DFT results

Formula	System	Theory	Remark	Result
amorphous InGaZnO4 with a low mass density of 5.53 g cm⁻³	O atom (bonded to 3 In and 1 Zn; 3.52 Å from the defect) at an O vacancy (charge +2; the missing O was bonded to 1 Ga and 2 Zn; nearest metals Zn at 2.3 Å, Ga at 2.3 Å, Ga at 3.0 Å, Zn at 3.2 Å and Ga at 3.8 Å)	r²SCAN	not checked against measurements; a learned potential made the glass; includes a lasting rearrangement of the glass; without the cell's charged background, about 0.2 eV higher per unit of positive charge; with the core hole its sign may differ	O 1s binding energy shift without final-state effects, relative to the O average in the defect-free film 0.20 eV; initial-state O 1s core-level shift (CLS) from the same atom's binding energy in the pristine structure 0.29 eV
hydroxylated α-Al2O3(0001), with 15.3 bridging OH per nm²	C atom (bonded to 3 H and In; one of 3 alike) of intact adsorbed InMe3, coverage 0.73 per nm²	r2SCAN ΔSCF on r2SCAN+rVV10 geometries	not checked against measurements	C 1s core-level shift relative to C bonded to 3 H and In in gas-phase InMe3 -1.42 eV; initial-state part of the C 1s shift (relative to C bonded to 3 H and In in gaseous InMe3) -0.55 eV; final-state (screening) part of the C 1s shift (relative to C bonded to 3 H and In in gaseous InMe3) -0.87 eV